{"compound": "Ca6N14Ta5Ti3", "space_group": "P-3m1, #164", "method": "DFT (r2SCAN)", "bulk modulus [GPa]": 220}
{"compound": "Cu2P3S5Y7", "space_group": "P3m1, #156", "method": "r2SCAN, from the optical spectrum", "plasma energy of the free electrons [eV]": 3.35}
{"compound": "Sc3H2S2", "space_group": "R-3m", "method": "DFT (r2SCAN)", "volume [Å³ per atom]": 14}
{"compound": "SbSe", "space_group": "Cmce, #64", "system": "temperature: 600, bands: hse06, carriers: electrons, doping: 19", "method": "perturbation theory (r2SCAN)", "electronic permittivity, as AMSET was given it": 18.4}